{"formula": "a single Pt adatom at a B step (with a triangular microfacet) of Ag(111)", "xc": "r²SCAN+rVV10", "remark": "this method missed its lab check on barriers; the adatom is metastable, as it's lower once it enters or rearranges the surface", "diffusion barrier for hops on the terrace above the step [eV]": 0.050, "step-edge diffusion barrier (hopping along the step's foot) [eV]": 0.541, "Ea for step descent by hopping (initial state at the upper step edge) [eV]": 0.871, "ESB for a descending hop (descent transition state relative to terrace transition state) [eV]": 0.792, "step-edge exchange barrier for downward transport, referenced to the adatom at the upper edge [eV]": 0.000, "EES (exchange), descent saddle relative to terrace saddle [eV]": -0.079}
{"formula": "Pt/Au(111) (single adatom, B step, triangular microfacet)", "xc": "r²SCAN+rVV10", "remark": "this method missed its lab check on barriers; the adatom is metastable, as it's lower once it enters or rearranges the surface", "diffusion barrier for hops on the terrace above the step [eV]": 0.121, "step-edge diffusion barrier (hopping along the step's foot) [eV]": 0.641, "Ea for step descent by hopping (initial state at the upper step edge) [eV]": 0.785, "ESB for a descending hop (descent transition state relative to terrace transition state) [eV]": 0.439, "step-edge exchange barrier for downward transport, referenced to the adatom at the upper edge [eV]": 0.179, "EES (exchange), descent saddle relative to terrace saddle [eV]": -0.166}
{"formula": "Al/Al(111), single adatom at a B-type step with alternating Al and Cu edge atoms", "xc": "RPBE", "remark": "the same calculation in r2SCAN+rVV10 missed its lab check on barriers; the added element's arrangement is assumed", "diffusion barrier for hops on the terrace above the step [eV]": 0.139, "step-edge diffusion barrier (hopping along the step's foot) [eV]": 0.382, "Ea for step descent by hopping (initial state at the upper step edge) [eV]": 0.221, "ESB for a descending hop (descent transition state relative to terrace transition state) [eV]": 0.126, "step-edge exchange barrier for downward transport, referenced to the adatom at the upper edge [eV]": 0.221, "EES (exchange), descent saddle relative to terrace saddle [eV]": 0.126}
{"formula": "single Cr atom adsorbed at a close-packed step of Ni(100)", "xc": "RPBE", "remark": "the same calculation in r2SCAN+rVV10 missed its lab check on barriers", "diffusion barrier for hops on the terrace above the step [eV]": 0.432, "step-edge diffusion barrier (hopping along the step's foot) [eV]": 0.264, "Ea for step descent by hopping (initial state at the upper step edge) [eV]": 0.715, "ESB for a descending hop (descent transition state relative to terrace transition state) [eV]": 0.328, "step-edge exchange barrier for downward transport, referenced to the adatom at the upper edge [eV]": 0.723, "EES (exchange), descent saddle relative to terrace saddle [eV]": 0.336}